{"formula": "W4S7Se", "sg": "Pm", "case": "+1% uniaxial strain along [010]", "xc": "GGA-PBE", "remark": "doubtful", "average electron effective mass [m0]": 0.64}
{"formula": "MgGa2Se4", "sg": "I-42m", "xc": "GGA-PBEsol", "average electron effective mass [m0]": 0.13}
{"formula": "C2 Si1 Zr1", "sg": "P6₃mc", "case": "under uniaxial strain of -2.25% in the [0001] direction", "xc": "optB88-vdW", "average electron effective mass [m0]": 0.51}
{"formula": "lead(II) zirconate", "sg": "I4/m", "xc": "MS2", "average electron effective mass [m0]": 0.41}
{"formula": "MoWSSe3", "sg": "P3m1", "case": "+1.5% uniaxial strain along [0001]", "xc": "GFN1-xTB (tight binding)", "remark": "doubtful: it relaxed to a cell whose proportions differ from the given one's by over 8%", "average electron effective mass [m0]": 0.93}
{"formula": "CdZn3S2Te2", "sg": "P-4m2", "case": "+1.6% biaxial strain in the (001) plane, other dimensions held", "xc": "DFT-LDA", "average electron effective mass [m0]": 0.09}
{"formula": "Nb1 O5 V1", "sg": "Cm", "case": "external pressure of 16 GPa", "xc": "GGA-PBE", "average electron effective mass [m0]": 1.16}
{"formula": "Mo2 S1 Se7 W2", "sg": "Cm", "case": "under biaxial strain of -0.75% in the (100) plane", "xc": "PBE+D3(BJ)", "remark": "doubtful", "average electron effective mass [m0]": 0.47}
{"formula": "Ge1 O8 Si3", "sg": "Cmmm", "xc": "WC", "average electron effective mass [m0]": 0.40}
{"formula": "In1 N2 Sc1", "sg": "C2/m", "case": "under biaxial strain of +1.5% in the (001) plane", "xc": "GGA-PBEsol", "remark": "doubtful", "average electron effective mass [m0]": 0.17}
{"formula": "W2S3Te", "sg": "P3m1", "xc": "DFT-LDA", "average electron effective mass [m0]": 0.43}
{"formula": "boron nitride", "sg": "Fmm2", "case": "under uniaxial strain of -1.2% in the [100] direction", "xc": "rev-vdW-DF2", "average electron effective mass [m0]": 0.47}
{"formula": "enargite-type copper(I) tetrathiophosphate", "xc": "LAK", "remark": "doubtful", "average electron effective mass [m0]": 0.70}
{"formula": "Nb1 O8 Ta1 Y2", "sg": "C2", "case": "under biaxial strain of +2% in the (001) plane", "xc": "GGA-PBEsol", "remark": "doubtful", "average electron effective mass [m0]": 3.53}
{"formula": "Co1 Si1 V1", "sg": "F-43m", "xc": "GGA-PBE", "average electron effective mass [m0]": 0.37}
{"formula": "Ca1 O6 Sr1 Ti2", "sg": "P4/mmm", "case": "lattice fixed to that of SrCaHf₂O₆", "xc": "GGA-PBEsol", "remark": "doubtful", "average electron effective mass [m0]": 0.63}
{"formula": "Ga2 O8 Sc2 Si1", "sg": "C2/m", "xc": "GGA-PBE", "average electron effective mass [m0]": 0.45}
{"formula": "Mg8 S7 Se1", "sg": "P3m1", "case": "under uniaxial strain of -1% in the [0001] direction", "xc": "GGA-PBE", "average electron effective mass [m0]": 0.25}
{"formula": "NaLaHfTiO6", "sg": "F-43m", "xc": "LAK", "average electron effective mass [m0]": 0.71}
{"formula": "As2 Ge2 Te5", "sg": "P-3m1", "case": "under biaxial strain of +1.2% in the (0001) plane", "xc": "rVV10", "remark": "doubtful: the gap is so narrow that the bands may be inverted", "average electron effective mass [m0]": 0.07}
{"formula": "Sr2InPO6", "sg": "Fm-3m", "xc": "GGA-PBEsol", "average electron effective mass [m0]": 0.26}
{"formula": "Hf1 O6 Sr2 Zr1", "sg": "P4/mmm", "xc": "AM05", "average electron effective mass [m0]": 0.48}
{"formula": "cubic rubidium trifluorozincate", "xc": "r²SCAN+D3(BJ)", "average electron effective mass [m0]": 0.44}
{"formula": "β-trisilicon tetranitride", "sg": "P6₃/m", "case": "under biaxial strain of +2% in the (0001) plane", "xc": "GGA-PBE", "average electron effective mass [m0]": 0.73, "measured": "Si3N4 (amorphous): electron mass = 0.5 m_e (film, approximate value)"}
{"formula": "Al2 Bi5 La1 O12", "sg": "Cm", "xc": "mBJ", "average electron effective mass [m0]": 0.86}
{"formula": "lithium scandium oxide", "sg": "I4₁/amd", "xc": "DFT-LDA", "average electron effective mass [m0]": 0.68}
{"formula": "Ga3 In1 S1 Se3", "sg": "P3m1", "xc": "vdW-DF", "average electron effective mass [m0]": 0.13}
{"formula": "As1 O3 Tl3", "sg": "R3m", "xc": "r²SCAN", "average electron effective mass [m0]": 0.66}
{"formula": "SnSiC2", "sg": "R3m", "xc": "DFT-LDA", "average electron effective mass [m0]": 0.32}
{"formula": "Mo1 S1 Se1", "sg": "P-6m2", "case": "under biaxial strain of +2.4% in the (0001) plane", "xc": "DFT-LDA", "remark": "doubtful: the gap is so narrow that the bands may be inverted", "average electron effective mass [m0]": 0.57}
{"formula": "In3 N6 Sc2 Y1", "sg": "P3m1", "xc": "GGA-PBEsol", "average electron effective mass [m0]": 0.50}
{"formula": "HfGeTi2O8", "sg": "Pmm2", "case": "-2% biaxial strain in the (001) plane", "xc": "rVV10", "average electron effective mass [m0]": 0.57}